| Compound | Case | Method | Smallest eigenvalue of the on-site force-constant matrix of H [eV/Å²] | Intermediate principal on-site spring constant k_mid of hydrogen [eV/Å²] | on-site force constant of H along the stiffest direction [eV/Å²] |
|---|---|---|---|---|---|
| α-aluminium oxide | substitutional hydrogen on the oxygen site, q = -2, S = 1/2, H displaced into an interstitial-vacancy-like configuration | DFT (r2SCAN) | 3.9 | 7.9 | 10.9 |